Q: What does HSE06 give for In3P2As (space group Immm)?
A: The DOS within ~0.2 eV of E_F is 0.438 states/eV per atom.

Task: estimate the PBEsol result for BaSr4Y4 (space group I4/mmm).
Answer: DOS within ~0.2 eV of E_F 1.824 states/eV per atom